Formula; Symmetry; Functional; Result
Cu2ZrF10; P-6m2; r²SCAN; volume 13.4 Å³ per atom
KLa2V3O9; P-3m1; a learned potential, which relaxed it where DFT didn't; "volume, as a learned potential alone relaxes it 11.34 Å³ per atom; formation energy, as a learned potential alone relaxes it -3.010 eV per atom; energy above rivals, as a learned potential alone relaxes it 20 meV per atom"
KCuHfTe3; Cmcm; PBE; net moment 0.00 μB per atom
Be2BPN4; I-4; r²SCAN; "density 3.33 g/cm³; energy above competing phases 30 meV/atom; cohesive energy 5.73 eV/atom"